1. orthorhombic CoNi$_{3}$Al$_{4}$ (Pmmm): AM05 density of states within about 0.4 eV of the Fermi energy 0.509 states/eV per atom